Computed values

| compound | case | theory | remark | result |
|---|---|---|---|---|
| interstitial H in amorphous Ga-Sn oxide (Ga:Sn = 1:1) | charge -1, as a hydroxyl whose O is bonded to Sn at 2.08 Å, Sn at 2.30 Å, with the next O 1.76 Å from H | DFT-r2SCAN | a learned potential made the glass; this method's wavenumbers just missed their lab check | harmonic O-H stretch wavenumber 3196 cm-1; O-H bond length 0.991 Å; Bader charge of H 0.61 e |
| aqueous reaction Zr(OSiH3)2(OH)-OSiH3 + F⁻ (Zr–O cleavage, Zr silicate cluster model) | 3 further explicit waters, etchant at 1 mol/L, a path on which the metal first binds the new group | ωB97M-V/SMD//B3LYP-D4 | this method missed its lab check; includes the metal's uptake of water; the metal may hold too few waters; forms with a further bridge, which can be much lower, were left out | Gibbs energy of the reactant complex relative to the separated reactants (25 °C) -21.7 kJ/mol; Gibbs energy of the first transition state relative to the separated reactants (Zr-F forms, 25 °C) 7.4 kJ/mol; Gibbs energy of the first intermediate relative to the separated reactants (with the bond whole and a new group other than water on the metal, 25 °C) -56.4 kJ/mol; Gibbs energy of the second transition state relative to the separated reactants (2 H transfers, 25 °C) -15.2 kJ/mol; Gibbs energy of the second intermediate relative to the separated reactants (with the bond whole and a new group other than water on the metal, 25 °C) -27.3 kJ/mol; Gibbs energy of the third transition state relative to the separated reactants (Zr-O breaks, 25 °C) -3.0 kJ/mol |
| extra oxygen atom in an interstitial position near the boundary between HfO2/SiO2 and the (001) face of Si0.5Ge0.5 strained to match silicon | 0.8 Å into the amorphous SiO2 from interface 1, the upper (001) face of Si0.5Ge0.5 against SiO2, bonded to 2 Si at charge 0, bonded to 2 Si at charge -2 | TASK | one site in one model; one charge is only metastable; includes a wider rearrangement of the stack; its rebonding leaves an atom further out short of a bond; not converged with the cell's size; its depth differs with its charge; the same calculation in HSE06 missed its lab check | transition level above valence band of Si0.5Ge0.5 (-1/-2) -0.04 eV |
| α-quartz SiO2 | Na_i-B_Si pair, charge -1, spin 1/2, about C1 symmetry, nucleus: Na with 6 O at 2.14 to 2.49 Å, part of the defect, 3.02 Å from the atom with the most spin | DFT-HSE06 | this charge is never the stable one | quadrupole coupling eQVzz/h of ²³Na -5.49 MHz; field-gradient asymmetry η 0.45; net spin on the atom (in its Voronoi cell) 0.003 electrons; net s spin on the atom (in its PAW sphere) 0.001 electrons |